DFT results

We ran r2SCAN on the (112) surface of Rh2Si (Pnma) and found that its surface energy per unit area is 2.07 J m-2.
When Sr8Be2GeSi5B4O28 (P-4, tetragonal) is calculated with r2SCAN, the G is 70 GPa and the Young's modulus is 178 GPa.
We ran PBEsol on MgCoIn2 (P4_2/mnm, tetragonal) and found that its K0 is 82 GPa.
We ran HSE06 on BeNb2SiO8 (I-4m2, tetragonal) and found that its calculated bandgap is 3.97 eV.
We ran r2SCAN on MnTiO4 (Cmmm, orthorhombic) and found that its cell volume per atom is 9.8 Å^3/atom.
When Rh4Be3Al (Im-3m, cubic) is calculated with r2SCAN, the cell volume per atom is 11.3 Å^3/atom.
When AgSn2Sb3 (Cc, monoclinic) is calculated with r²SCAN+rVV10, the G is 18 GPa and the Young's modulus is 47 GPa.
In the lab, YFeO3 (Pnma) shows a band gap of 2.58 eV and a band gap of 2.6 eV (n-type electrode). When YFO (R3c, rhombohedral) is calculated with r²SCAN+U, the calculated Eg^dir is 3.00 eV and the calculated fundamental gap including spin–orbit effects is 2.94 eV.